r2SCAN+D3(BJ) gives C<sub>16</sub>H<sub>8</sub>Br<sub>8</sub>GaS<sub>4</sub>Se<sub>8</sub> (C2/c) a distance from carbon to the closest atom in its first coordination shell of 1.089 Å and a largest C–ligand distance in the first coordination shell of 1.358 Å.

PET-MAD-S 1.6 (machine-learned potential) predicts that Hf<sub>5</sub>W<sub>2</sub> (R-3m) (remark: doubtful: the cells may differ in a second way, such as a distortion that only some of them made, so their differences needn't come from the stated change) has a C<sub>11</sub> of 171.1 GPa, a C<sub>12</sub> of 108.5 GPa, a C<sub>13</sub> of 82.41 GPa, a C<sub>33</sub> of 202.2 GPa and a C<sub>44</sub> of 19.70 GPa.

r2SCAN gives Zr8Co2N (C2/m) (+2.4% uniaxial strain along [010], other dimensions held) a theoretical VBM–CBM gap of 0.0 eV.

MACE-MPA-0 (machine-learned potential) gives Ta<sub>3</sub>NbMo<sub>2</sub> (I4/mmm) (under biaxial strain of +0.5% in the (001) plane) a strain energy E<sub>s</sub> of 1.106 meV atom⁻¹ and a mean in-plane stress σ<sub>∥</sub> (positive = tensile) of 2.026 GPa.

MACE-MPA-0 (machine-learned potential) gives Sr<sub>2</sub>WO<sub>4</sub> (I4/mmm) (under biaxial strain of +3% in the (100) plane) a strain energy E<sub>s</sub> of 13.71 meV atom⁻¹ and a mean in-plane stress σ<sub>∥</sub> (positive = tensile) of 4.661 GPa.

PET-OMat-S (machine-learned potential) predicts that VRu<sub>3</sub> (P6<sub>3</sub>/mmc) (+3.6% shear deformation between [0001] and [11-20]) has a strain energy E<sub>s</sub> of 4.715 meV atom⁻¹ and a σ<sub>shear</sub> of 3.246 GPa.

r2SCAN predicts that Ta<sub>2</sub>Fe<sub>3</sub>Co (R-3m) (UUD spin structure) has a density of states within about 0.2 eV of the Fermi energy of 0.832 states/eV per atom, a spin polarisation in the vicinity of the Fermi level of 19.26 % and a maximum spin magnetic moment on a single atom of 2.785 Bohr magnetons.

vdW-DF-C09 gives Ta<sub>4</sub>Ru<sub>2</sub>NiAl<sub>9</sub> (P4mm) a density of states within about 0.4 eV of the Fermi energy of 0.680 states/eV per atom.

HSE06 gives Cs<sub>3</sub>TaO<sub>4</sub> (Imm2) (remark: doubtful) a hole eff. mass (directional harmonic avg.) of 4.957 m_0.

SCAN gives Mg<sub>2</sub>TiO<sub>4</sub> (magnesium orthotitanate) (P-3m1) (keeping the Mg<sub>2</sub>SiO<sub>4</sub> lattice) a hole eff. mass (directional harmonic avg.) of 2.088 m_0.

HSE06 gives Mo<sub>4</sub>Rh<sub>8</sub>Co<sub>3</sub>Ru (Cm) a density of states within about 0.4 eV of the Fermi energy of 0.403 states/eV per atom, a spin polarisation in the vicinity of the Fermi level of 6.43 % and a maximum spin magnetic moment on a single atom of 2.234 Bohr magnetons.

mTASK predicts that K<sub>2</sub>SiAsP (Ima2) (remark: doubtful) has a hole eff. mass (directional harmonic avg.) of 1.242 m_0.

HSE12 gives Pt<sub>3</sub>Ni<sub>2</sub> (P-1) (non-spin-polarized) a density of states within about 0.2 eV of the Fermi energy of 0.640 states/eV per atom.

PBEsol gives RbPrSe<sub>2</sub> (R-3m) (at p = 1 GPa) a theoretical VBM–CBM gap of 0.0 eV.

PBEsol predicts that 9R-zinc sulfide has a hole eff. mass (directional harmonic avg.) of 0.430 m_0, a polycrystalline shear modulus in the Voigt-Reuss-Hill approximation of 34.32 GPa, a Young's modulus (Voigt–Reuss–Hill average) of 89.89 GPa, a C<sub>11</sub> of 127.9 GPa and a C<sub>12</sub> of 59.56 GPa. In experiments on ZnS (F-43m), the Young's modulus is 74 GPa (polycrystal, standard CVD). In experiments on ZnS (phase not stated), the hole mass is 0.57 m_e (weighted average) and the shear modulus is 33 GPa (ceramic, 293 K, polycrystal average computed from measured single-crystal data).

HSE06+D3(BJ) predicts that VSeS (Pm) (magnetic moments reversed on every other (001) plane) has a theoretical VBM–CBM gap of 0.0 eV.

r2SCAN gives Fe6CoNi5 (P2/m) a density of states within about 0.4 eV of the Fermi energy of 0.671 states/eV per atom, a spin polarisation in the vicinity of the Fermi level of -60.06 % and a maximum spin magnetic moment on a single atom of 2.851 Bohr magnetons.

HSE06 predicts that Zr4Pt2NiPd (P1) (P1 order with 67% unlike pairs) (remark: doubtful: it includes the strain energy of another functional's geometry) has a relative energy vs. Pm ordering of -2.397 meV atom⁻¹.

rVV10 predicts that C<sub>8</sub>H<sub>18</sub>N<sub>2</sub>Te<sub>4</sub> (C2/m) (at p = 1 GPa) has a hole eff. mass (directional harmonic avg.) of 5.624 m_0.

r2SCANh predicts that ZnO (I4/m) has a theoretical minimum direct energy gap of 2.362 eV. When ZnO (P63mc) is measured, the band gap is 3.44 eV.

EV93 gives K<sub>2</sub>BaMnV<sub>2</sub>O<sub>8</sub> (P-3m1) a net magnetic moment μ of 0.4 Bohr magnetons per atom.

HSE06 gives Cd<sub>3</sub>ZnSe<sub>4</sub> (P-43m) (keeping the Cd<sub>3</sub>ZnS<sub>4</sub> lattice) an average electron effective mass of 0.13 m_0.

LDA predicts that Sc<sub>4</sub>Fe (I4/m) has a density of states within about 0.2 eV of the Fermi energy of 1.078 states/eV per atom.

PET-OMat-S (machine-learned potential) predicts that ZrMnGe (P-62m) has a C<sub>44</sub> of 100.9 GPa, a Hill-averaged Poisson ratio of 0.229, a v<sub>L</sub> (polycrystal) of 5.121 km s⁻¹, a polycrystalline shear wave velocity of 3.038 km s⁻¹ and a Debye temperature (elastic) of 393.9 K.

MACE-MPA-0 (machine-learned potential) gives PdS (P63/mmc) (remark: doubtful: the cell is unstable against strain in DFT) a C<sub>11</sub> of 72.84 GPa, a C<sub>12</sub> of 124.5 GPa, a C<sub>13</sub> of 103.2 GPa, a C<sub>33</sub> of 170.9 GPa and a C<sub>44</sub> of -1.46 GPa.

r2SCAN gives Pb4Cu4TeSSe4 (P-1) (under biaxial strain of +2.4% in the (100) plane) a V/N of 24 Å³ per atom.

PET-OMat-S (machine-learned potential) predicts that SmAgTe2 (R-3m) has a V/N of 30 Å³ per atom.

r2SCAN+D3(BJ) predicts that Sn<sub>4</sub>Se<sub>5</sub>Te<sub>3</sub> (P3m1) has a theoretical density of 6.410 g/cm^3, an average distance from each atom to its closest neighbor of 2.882 Å, a lattice parameter a of 3.945 Å, a lattice parameter c of 24.07 Å and a mean Sn-site bond distance (CN = 6) of 2.910 Å.

PBEsol predicts that FeGa<sub>2</sub> (Fddd) (remark: doubtful: the gap is so narrow that the bands may be crossed or inverted) has a theoretical VBM–CBM gap of 0.1 eV.

HSE06 gives Ti<sub>2</sub>Ta<sub>3</sub>Si<sub>4</sub> (P2<sub>1</sub>/c) (remark: doubtful: it includes the strain energy of another functional's geometry) a formation energy per atom of -0.7 eV per atom.

DD-RSH-CAM predicts that YLuC3N6 (R3) has an E<sub>onset</sub> (α = 10 μm⁻¹) of 6.215 eV, a reflectance (589 nm) of 8.788 %, a real part of the complex refractive index at 589 nm of 1.843, an imaginary refractive index (589 nm) of 0.000, a real part of the complex refractive index at 193 nm of 2.744 and an imaginary refractive index (193 nm) of 0.497.

r2SCAN+rVV10 gives CrSb3Se6S2 (C2/m) a lattice parameter a of 12.91 Å, a lattice parameter b of 7.502 Å, a lattice parameter c of 7.467 Å, a theoretical density of 5.360 g/cm^3, an average distance from each atom to its closest neighbor of 2.569 Å and a lattice angle β of the conventional cell of 125.1 degrees.